Calculated properties

a-InGaZnO₄ at a low density of 4.75 g/cm³, O atom (bonded to 1 In and 2 Ga; 2.89 Å from the defect) at an O vacancy (charge 0; the missing O was bonded to 2 Ga and 1 Zn; nearest metals Zn at 1.3 Å, Ga at 1.6 Å, Ga at 1.7 Å, Ga at 3.5 Å and In at 3.8 Å); LAK on r2SCAN geometries (remark: such values missed their lab check; a learned potential made the glass); ¹⁷O C_Q: 5.26 MHz